First-principles data

Q: What does HSE06 on r2SCAN geometries give for a Zn atom (neighbours O at 1.93, 1.95 and 1.95 Å; nearest metal Ga at 2.70 Å; 2.26 Å from the defect) at an O vacancy (charge +1; the missing O was bonded to 2 Ga and 3 Zn; nearest metals Ga at 1.6 Å, Zn at 2.3 Å, Zn at 2.4 Å, Ga at 2.4 Å and Zn at 2.4 Å) in low-density amorphous InGaZnO₄ (5.53 g/cm³) (remark: a learned potential made the glass; this form is never the stable one in HSE06)?
A: The s-orbital spin population in the atom's PAW sphere is 0.002 electrons, the p spin population ρp inside the atom's PAW sphere is 0.006 electrons and the d-orbital spin population in the atom's PAW sphere is 0.013 electrons.

Q: What does r²SCAN give for an In atom (neighbours O at 2.07, 2.14, 2.17 and 2.33 Å; nearest metal Zn at 3.01 Å; 2.53 Å from the defect) at an O vacancy (charge +1; the missing O was bonded to 1 In and 3 Zn; nearest metals Zn at 1.9 Å, Zn at 2.5 Å, In at 2.5 Å, Zn at 2.7 Å and Zn at 3.0 Å) in amorphous In-Zn oxide (In:Zn = 1:2) (remark: a learned potential made the glass; this form is never the stable one in HSE06)?
A: The s-orbital spin population in the atom's PAW sphere is 0.058 electrons, the p spin population ρp inside the atom's PAW sphere is 0.049 electrons and the d-orbital spin population in the atom's PAW sphere is 0.006 electrons.

Q: What does r²SCAN give for a Zn atom (neighbours O at 1.95, 1.98 and 2.08 Å; nearest metal Zn at 2.77 Å; 1.77 Å from the defect) with the most spin in its sphere at an O vacancy (charge +1; the missing O was bonded to 1 In, 1 Ga and 2 Zn; nearest metals Zn at 1.8 Å, Zn at 1.8 Å, In at 2.6 Å, Ga at 2.9 Å and Zn at 3.5 Å) in amorphous oxide with a metal composition of In:Ga:Zn = 5:1:6 (remark: a learned potential made the glass; it may ionize in a larger cell; this form is never the stable one in HSE06)?
A: The s-orbital spin population in the atom's PAW sphere is 0.056 electrons, the p spin population ρp inside the atom's PAW sphere is 0.048 electrons and the d-orbital spin population in the atom's PAW sphere is 0.006 electrons.

Task: estimate the r²SCAN result for an H atom (neighbours Zn at 1.73 Å (which has 3 O), Ga at 1.85 Å (3 O); nearest O at 2.55 and 2.77 Å) at an O vacancy holding one H (charge 0; as H on metal; the missing O was bonded to 1 Ga and 3 Zn; nearest metals Ga at 1.8 Å, Zn at 1.9 Å, Zn at 2.4 Å, Zn at 2.7 Å and Ga at 2.9 Å) in amorphous oxide with a metal composition of In:Ga:Zn = 1:3:6 (remark: a learned potential made the glass; it may ionize in a larger cell; this form is never the stable one in HSE06).
Answer: s-orbital spin population in the atom's PAW sphere 0.022 electrons

Q: What does LAK on r2SCAN geometries give for an In atom (neighbours O at 2.03, 2.09, 2.11, 2.13 and 2.43 Å; nearest metal Ga at 3.14 Å; 2.42 Å from the defect) at an O vacancy (charge +1; the missing O was bonded to 2 In, 1 Ga and 1 Zn; nearest metals Zn at 1.6 Å, In at 1.9 Å, In at 2.4 Å, Ga at 2.6 Å and Ga at 3.7 Å) in amorphous oxide with a metal composition of In:Ga:Zn = 2:3:1 (remark: a learned potential made the glass; it may ionize in a larger cell; this form is never the stable one in HSE06)?
A: The s-orbital spin population in the atom's PAW sphere is 0.002 electrons, the p spin population ρp inside the atom's PAW sphere is -0.001 electrons and the d-orbital spin population in the atom's PAW sphere is 0.000 electrons.

Q: What does r²SCAN give for an In atom (neighbours O at 2.09, 2.11, 2.15, 2.15 and 2.31 Å; nearest metal In at 3.09 Å; 2.41 Å from the defect) at an O vacancy (charge +1; the missing O was bonded to 3 In; nearest metals In at 2.3 Å, In at 2.4 Å, In at 2.8 Å, In at 3.0 Å and In at 3.2 Å) in amorphous In-Zn-O with In:Zn = 5:1 (remark: a learned potential made the glass; it may ionize in a larger cell; this form is never the stable one in HSE06)?
A: The s-orbital spin population in the atom's PAW sphere is 0.008 electrons, the p spin population ρp inside the atom's PAW sphere is 0.005 electrons and the d-orbital spin population in the atom's PAW sphere is 0.004 electrons.

Task: estimate the r²SCAN result for an In atom (neighbours O at 2.06, 2.11, 2.16, 2.16 and 2.32 Å; nearest metal In at 3.08 Å; 2.2 Å from the defect) at an O vacancy (charge +1; the missing O was bonded to 3 In and 1 Zn; nearest metals In at 2.2 Å, In at 2.3 Å, Zn at 2.6 Å, In at 2.6 Å and Ga at 3.3 Å) in amorphous oxide with a metal composition of In:Ga:Zn = 4:1:1 (remark: a learned potential made the glass; it may ionize in a larger cell; this form is never the stable one in HSE06).
Answer: s-orbital spin population in the atom's PAW sphere 0.022 electrons, p spin population ρp inside the atom's PAW sphere 0.016 electrons and d-orbital spin population in the atom's PAW sphere 0.006 electrons

Task: estimate the r²SCAN result for a Zn atom (neighbours O at 1.89, 1.97 and 2.02 Å; nearest metal Ga at 2.78 Å; 1.72 Å from the defect) at an O vacancy (charge +1; the missing O was bonded to 1 Ga and 2 Zn; nearest metals Zn at 1.7 Å, Ga at 1.9 Å, Zn at 2.1 Å, Ga at 3.1 Å and Ga at 3.4 Å) in amorphous Ga-Zn-O with Ga:Zn = 1:1 (remark: a learned potential made the glass; this form is never the stable one in HSE06).
Answer: s-orbital spin population in the atom's PAW sphere 0.033 electrons, p spin population ρp inside the atom's PAW sphere 0.051 electrons and d-orbital spin population in the atom's PAW sphere 0.018 electrons

Q: What does r²SCAN give for a Zn atom (neighbours O at 1.88, 1.95 and 2.03 Å; nearest metal Zn at 2.69 Å; 1.72 Å from the defect) with the most spin in its sphere at an O vacancy (charge +1; the missing O was bonded to 4 Zn; nearest metals Zn at 1.7 Å, Zn at 2.0 Å, Zn at 2.4 Å, Zn at 2.5 Å and Zn at 3.4 Å) in amorphous In-Zn-O with In:Zn = 1:3 (remark: a learned potential made the glass; this form is never the stable one in HSE06)?
A: The s-orbital spin population in the atom's PAW sphere is 0.051 electrons, the p spin population ρp inside the atom's PAW sphere is 0.060 electrons and the d-orbital spin population in the atom's PAW sphere is 0.003 electrons.

Q: What does LAK on r2SCAN geometries give for an In atom (neighbours O at 2.14, 2.21, 2.24, 2.26 and 2.26 Å; nearest metal Zn at 2.95 Å; 4.81 Å from the defect) at an O vacancy holding one H (charge 0; as H on metal; the missing O was bonded to 3 In and 1 Ga; nearest metals Ga at 1.8 Å, In at 2.4 Å, In at 2.5 Å, In at 2.6 Å and Ga at 3.4 Å) in amorphous oxide with a metal composition of In:Ga:Zn = 2:1:2 (remark: a learned potential made the glass; it may ionize in a larger cell; this form is never the stable one in HSE06)?
A: The s-orbital spin population in the atom's PAW sphere is 0.001 electrons, the p spin population ρp inside the atom's PAW sphere is 0.001 electrons and the d-orbital spin population in the atom's PAW sphere is 0.000 electrons.

Q: What does HSE06 on r2SCAN geometries give for a Ga atom (neighbours O at 1.87, 1.94, 2.00, 2.00 and 2.03 Å; nearest metal Ga at 2.95 Å; 1.85 Å from the defect) at an O vacancy (charge +1; the missing O was bonded to 3 Ga; nearest metals Ga at 1.8 Å, Ga at 1.9 Å, Ga at 2.1 Å, Zn at 2.7 Å and Ga at 3.6 Å) in amorphous oxide with a metal composition of In:Ga:Zn = 1:2:1 (remark: a learned potential made the glass; this form is never the stable one in HSE06)?
A: The s-orbital spin population in the atom's PAW sphere is 0.003 electrons, the p spin population ρp inside the atom's PAW sphere is 0.010 electrons and the d-orbital spin population in the atom's PAW sphere is 0.009 electrons.

Task: estimate the LAK on r2SCAN geometries result for a Ga atom (neighbours O at 1.82, 1.91 and 1.96 Å; nearest metal Ga at 3.10 Å; 2.02 Å from the defect) with the most spin in its sphere at an O vacancy holding one H (charge 0; as H on metal; the missing O was bonded to 3 Ga; nearest metals Ga at 1.8 Å, Ga at 2.0 Å, Ga at 2.1 Å, Ga at 3.2 Å and Ga at 3.4 Å) in amorphous Ga-Zn oxide (Ga:Zn = 5:1) (remark: a learned potential made the glass; it may ionize in a larger cell; this form is never the stable one in HSE06).
Answer: s-orbital spin population in the atom's PAW sphere 0.233 electrons, p spin population ρp inside the atom's PAW sphere 0.116 electrons and d-orbital spin population in the atom's PAW sphere -0.008 electrons

Q: What does HSE06 on r2SCAN geometries give for an In atom (neighbours O at 2.06, 2.13, 2.14, 2.19 and 2.24 Å; nearest metal Zn at 2.99 Å; 4.34 Å from the defect) at an O vacancy holding two H (charge +1; as two H on metals; the missing O was bonded to 1 In, 1 Ga and 2 Zn; nearest metals In at 1.8 Å, Zn at 2.2 Å, Zn at 2.2 Å, Ga at 2.3 Å and Zn at 3.5 Å) in amorphous oxide with a metal composition of In:Ga:Zn = 2:1:1 (remark: a learned potential made the glass; the structure isn't a minimum in HSE06; this form is never the stable one in HSE06)?
A: The s-orbital spin population in the atom's PAW sphere is -0.001 electrons, the p spin population ρp inside the atom's PAW sphere is 0.000 electrons and the d-orbital spin population in the atom's PAW sphere is 0.001 electrons.

Task: estimate the LAK on r2SCAN geometries result for a Ga atom (neighbours O at 1.82, 1.86, 1.99 and 2.03 Å; nearest metal Ga at 2.81 Å; 1.82 Å from the defect) at an O vacancy (charge +1; the missing O was bonded to 3 Ga; nearest metals Ga at 1.6 Å, Ga at 1.8 Å, Ga at 2.1 Å, Ga at 3.2 Å and Ga at 3.9 Å) in amorphous In-Ga-O with In:Ga = 1:5 (remark: a learned potential made the glass; this form is never the stable one in HSE06).
Answer: s-orbital spin population in the atom's PAW sphere 0.032 electrons, p spin population ρp inside the atom's PAW sphere 0.048 electrons and d-orbital spin population in the atom's PAW sphere 0.014 electrons

Q: What does r²SCAN give for an In atom (neighbours O at 2.05, 2.09, 2.11, 2.14 and 2.18 Å; nearest metal Zn at 3.03 Å; 4.65 Å from the defect) at an O vacancy (charge +1; the missing O was bonded to 1 In and 2 Ga; nearest metals Ga at 1.8 Å, Ga at 1.8 Å, In at 2.3 Å, Zn at 3.1 Å and Ga at 3.4 Å) in amorphous oxide with a metal composition of In:Ga:Zn = 1:1:2 (remark: a learned potential made the glass; this form is never the stable one in HSE06)?
A: The s-orbital spin population in the atom's PAW sphere is 0.002 electrons, the p spin population ρp inside the atom's PAW sphere is 0.002 electrons and the d-orbital spin population in the atom's PAW sphere is 0.002 electrons.

Q: What does r²SCAN give for a Ga atom (neighbours O at 1.82, 1.82 and 1.86 Å; nearest metal Zn at 2.93 Å; 1.79 Å from the defect) at an O vacancy (charge +1; the missing O was bonded to 1 In and 2 Ga; nearest metals Ga at 1.8 Å, Ga at 1.9 Å, In at 2.7 Å, Zn at 3.4 Å and In at 3.5 Å) in amorphous oxide with a metal composition of In:Ga:Zn = 1:3:2 (remark: a learned potential made the glass; this form is never the stable one in HSE06)?
A: The s-orbital spin population in the atom's PAW sphere is 0.043 electrons, the p spin population ρp inside the atom's PAW sphere is 0.069 electrons and the d-orbital spin population in the atom's PAW sphere is 0.013 electrons.

Q: What does HSE06 on r2SCAN geometries give for an O atom (neighbours Ga at 1.82 Å (which has 4 O), Ga at 1.92 Å (5 O), Ga at 1.93 Å (6 O); 2.81 Å from the defect) at an O vacancy (charge +1; the missing O was bonded to 3 Ga; nearest metals Ga at 1.9 Å, Ga at 2.0 Å, Ga at 2.2 Å, Ga at 3.1 Å and Ga at 3.3 Å) in glassy Ga₂O₃ (remark: a learned potential made the glass; this form is never the stable one in HSE06)?
A: The s-orbital spin population in the atom's PAW sphere is 0.005 electrons and the p spin population ρp inside the atom's PAW sphere is 0.039 electrons.

Task: estimate the HSE06 on r2SCAN geometries result for an O atom (neighbours Ga at 1.87 Å (which has 3 O), Zn at 1.97 Å (4 O), Zn at 2.01 Å (4 O), In at 2.44 Å (6 O); 2.86 Å from the defect) at an O vacancy (charge +1; the missing O was bonded to 1 In, 1 Ga and 1 Zn; nearest metals Ga at 1.7 Å, In at 2.3 Å, Zn at 2.4 Å, In at 2.9 Å and Zn at 3.2 Å) in amorphous oxide with a metal composition of In:Ga:Zn = 4:2:3 (remark: a learned potential made the glass; it may ionize in a larger cell; this form is never the stable one in HSE06).
Answer: s-orbital spin population in the atom's PAW sphere 0.005 electrons and p spin population ρp inside the atom's PAW sphere 0.048 electrons

Task: estimate the HSE06 on r2SCAN geometries result for a Ga atom (neighbours O at 1.81, 1.85, 1.86 and 1.92 Å; nearest metal Ga at 2.90 Å; 4.75 Å from the defect) at an O vacancy (charge +1; the missing O was bonded to 1 In, 2 Ga and 1 Zn; nearest metals In at 2.1 Å, Ga at 2.4 Å, Zn at 2.6 Å, Ga at 2.8 Å and Zn at 3.2 Å) in amorphous oxide with a metal composition of In:Ga:Zn = 1:4:1 (remark: a learned potential made the glass; this form is never the stable one in HSE06).
Answer: s-orbital spin population in the atom's PAW sphere 0.004 electrons, p spin population ρp inside the atom's PAW sphere 0.004 electrons and d-orbital spin population in the atom's PAW sphere 0.000 electrons

Q: What does LAK on r2SCAN geometries give for an H atom (neighbours In at 1.86 Å (which has 5 O), In at 1.93 Å (5 O); nearest O at 2.47 and 2.51 Å) at an O vacancy holding one H (charge 0; as H on metal; the missing O was bonded to 3 In; nearest metals In at 1.6 Å, In at 2.1 Å, In at 2.4 Å, In at 3.1 Å and In at 3.8 Å) in glassy In₂O₃ (remark: a learned potential made the glass; this form is never the stable one in HSE06)?
A: The s-orbital spin population in the atom's PAW sphere is 0.003 electrons.

Q: What does r²SCAN give for an In atom (neighbours O at 2.04, 2.07, 2.30 and 2.43 Å; nearest metal Zn at 2.80 Å; 1.98 Å from the defect) with the most spin in its sphere at an O vacancy (charge +1; the missing O was bonded to 1 In and 2 Zn; nearest metals Zn at 1.8 Å, In at 2.0 Å, Zn at 2.3 Å, Zn at 3.4 Å and Zn at 3.5 Å) in amorphous In-Zn-O with In:Zn = 1:1 (remark: a learned potential made the glass; this form is never the stable one in HSE06)?
A: The s-orbital spin population in the atom's PAW sphere is 0.101 electrons, the p spin population ρp inside the atom's PAW sphere is 0.086 electrons and the d-orbital spin population in the atom's PAW sphere is 0.003 electrons.

Q: What does r²SCAN give for an In atom (neighbours O at 2.13, 2.14, 2.18 and 2.20 Å; nearest metal Zn at 3.16 Å; 2.08 Å from the defect) with the most spin in its sphere at an O vacancy (charge +1; the missing O was bonded to 2 In and 2 Zn; nearest metals Zn at 2.0 Å, In at 2.1 Å, In at 2.4 Å, Zn at 2.8 Å and In at 3.4 Å) in amorphous In-Ga-Zn oxide (In:Ga:Zn = 2:1:3) (remark: a learned potential made the glass; it may ionize in a larger cell; this form is never the stable one in HSE06)?
A: The s-orbital spin population in the atom's PAW sphere is 0.121 electrons, the p spin population ρp inside the atom's PAW sphere is 0.055 electrons and the d-orbital spin population in the atom's PAW sphere is 0.005 electrons.

Q: What does r²SCAN give for a Zn atom (neighbours O at 1.89, 1.91 and 1.92 Å; H at 1.83 Å; nearest metal Zn at 2.69 Å; 1.83 Å from the defect) at interstitial H (charge 0; as H on metal; nearest metals Zn at 1.8 Å, Zn at 1.8 Å, Zn at 2.6 Å, Zn at 2.7 Å and Zn at 3.1 Å) in amorphous Ga-Zn-O with Ga:Zn = 1:5 (remark: a learned potential made the glass; the structure isn't a minimum in HSE06; this form is never the stable one in HSE06)?
A: The s-orbital spin population in the atom's PAW sphere is -0.007 electrons, the p spin population ρp inside the atom's PAW sphere is 0.009 electrons and the d-orbital spin population in the atom's PAW sphere is 0.040 electrons.

Task: estimate the HSE06 on r2SCAN geometries result for a Zn atom (neighbours O at 2.07, 2.07, 2.09, 2.11 and 2.22 Å; nearest metal Zn at 2.95 Å; 4.59 Å from the defect) at an O vacancy (charge +1; the missing O was bonded to 3 Ga; nearest metals Ga at 1.9 Å, Ga at 2.1 Å, Ga at 2.4 Å, Ga at 2.8 Å and Zn at 3.1 Å) in amorphous Ga-Zn-O with Ga:Zn = 2:1 (remark: a learned potential made the glass; this form is never the stable one in HSE06).
Answer: s-orbital spin population in the atom's PAW sphere 0.003 electrons, p spin population ρp inside the atom's PAW sphere 0.002 electrons and d-orbital spin population in the atom's PAW sphere 0.001 electrons